In₆AsP₅ (#157) was studied in r²SCAN, where its reciprocal of the direction-averaged inverse hole effective mass equals 0.180 m₀, its Hill-averaged shear modulus G_H equals 33.25 GPa, its E_VRH equals 85.48 GPa, its InP–InAs mixing energy (P63mc endmembers as reference) equals 1.784 meV/atom, its ν_H equals 0.285 and its H_V (empirical estimate) equals 5.021 GPa.

Within r²SCAN, InK₄Br₄Cl (#87) is found to have a reciprocal of the direction-averaged inverse hole effective mass of 1.161 m₀ and a K₄InBr₅–K₄InCl₅ mixing energy (I4/m endmembers as reference) of 4.230 meV/atom.